First-principles data

Ta<sub>3</sub>Pd<sub>2</sub>Zn in P4mm, #99 | PBEsol+SOC | density of electronic states g(E) within roughly 0.2 eV on either side of the Fermi level 0.765 states/eV per atom
V<sub>8</sub>Ir in I4/mmm, #139 | SevenNet-l3i5 (machine-learned potential) | V/N 13.8 Å3/atom
GeSi<sub>2</sub> in I-4m2, #119, -3% equibiaxial strain in (001), other strain components zero | HSE06 hybrid DFT | calculated band gap 0.85 eV
Pt<sub>2</sub>Cu<sub>3</sub> in R-3m, #166, (0001) plane strained biaxially by -1.2% | r2SCAN meta-GGA | relative change in the (0001) interplanar spacing 1.086 %
Ti2NbWN2 in #99 | TM | formation energy per atom -0.59 eV atom⁻¹
Si2CSn in Fmm2, -3% biaxial strain in the (010) plane | r2SCAN meta-GGA (remark: without LO-TO splitting) | highest phonon wavenumber at q = 0 (without LO–TO splitting) 707 cm^-1
CuCd<sub>2</sub>As<sub>2</sub>O<sub>8</sub> in P-1, #2 | r2SCAN meta-GGA | minimum optical phonon frequency ω<sub>min</sub> at the Γ point (imaginary modes negative) 70.78 cm^-1
GaScIn2N4 in Cm | HSE03 | calculated band gap 1.89 eV